Calculated properties

An In atom (bonded to 5 O; 3.04 Å from the defect) at interstitial H (charge +1; as a hydroxyl; nearest metals In at 2.6 Å, In at 2.7 Å, In at 3.0 Å, In at 3.1 Å and In at 3.1 Å) in amorphous In-Zn oxide (In:Zn = 2:1) was studied in LAK on r2SCAN geometries (remark: such values missed their lab check, which had only other elements; a learned potential made the glass; includes a lasting rearrangement of the glass), where its quadrupole coupling C_Q of ¹¹⁵In equals 172 MHz.
An In atom (bonded to 5 O at 2.02 to 2.20 Å) in non-crystalline In-Zn oxide of metal composition In:Zn = 1:1 (defect-free, quenched sample 6) was studied in r2SCAN with semicore states (remark: such values missed their lab check, which had only other elements; a learned potential made the glass), where its quadrupole coupling C_Q of ¹¹⁵In equals 349 MHz.
Within HSE06 on r2SCAN geometries, an In atom (bonded to 5 O; 3.61 Å from the defect) at an O vacancy (charge +2; the missing O was bonded to 2 In and 2 Zn; nearest metals In at 2.1 Å, Zn at 2.2 Å, In at 2.6 Å, Zn at 2.8 Å and In at 3.4 Å) in amorphous InGaZnO_x (In/Ga/Zn molar ratio 5/1/3) (remark: such values missed their lab check, which had only other elements; a learned potential made the glass) is found to have a quadrupole coupling C_Q of ¹¹⁵In of 133 MHz.
Within r2SCAN with semicore states, an In atom (bonded to 6 O at 2.08 to 2.48 Å) in amorphous In-Ga oxide (In:Ga = 1:2) (defect-free, quenched sample 4) (remark: such values missed their lab check, which had only other elements; a learned potential made the glass) is found to have a quadrupole coupling C_Q of ¹¹⁵In of 203 MHz.
An In atom (bonded to 6 O at 2.11 to 2.35 Å) (the higher in coupling of 2 such) in a-In2O3 (defect-free, quenched sample 5) was studied in r2SCAN with semicore states (remark: such values missed their lab check, which had only other elements; a learned potential made the glass), where its quadrupole coupling C_Q of ¹¹⁵In equals 231 MHz.
Within LAK on r2SCAN geometries, an In atom (bonded to 5 O; 3.29 Å from the defect) at an O vacancy holding one H (charge +1; as H on metal; the missing O was bonded to 1 In and 2 Ga; nearest metals Ga at 1.8 Å, Ga at 2.2 Å, In at 3.3 Å, In at 3.4 Å and Ga at 3.5 Å) in amorphous In-Ga-Zn oxide (In:Ga:Zn = 1:2:1) (remark: such values missed their lab check, which had only other elements; a learned potential made the glass) is found to have a quadrupole coupling C_Q of ¹¹⁵In of 289 MHz.
Within HSE06 on r2SCAN geometries, an In atom (bonded to 5 O and 1 H; to 5 O without the defect; 2.12 Å from the defect) at interstitial H (charge -1; as H on metal; nearest metals In at 1.8 Å, In at 2.1 Å, In at 3.1 Å, Ga at 3.3 Å and Ga at 3.3 Å) in non-crystalline In-Ga oxide of metal composition In:Ga = 1:1 (remark: such values missed their lab check, which had only other elements; a learned potential made the glass; usually not the lowest form at this charge; includes a lasting rearrangement of the glass) is found to have a quadrupole coupling C_Q of ¹¹⁵In of -260 MHz.
Within HSE06 on r2SCAN geometries, an In atom (neighbours O at 2.06, 2.10, 2.14, 2.24 and 2.27 Å; nearest metal Zn at 3.22 Å; 2.65 Å from the defect) at interstitial H (charge +1; as a hydroxyl; nearest metals In at 2.5 Å, Ga at 2.6 Å, In at 2.7 Å, In at 2.7 Å and In at 2.7 Å) in amorphous InGaZnO_x (In/Ga/Zn molar ratio 3/1/1) (remark: such values missed their lab check, which had only other elements; a learned potential made the glass) is found to have a quadrupole coupling C_Q of ¹¹⁵In of -208 MHz and a field-gradient asymmetry η of 0.20.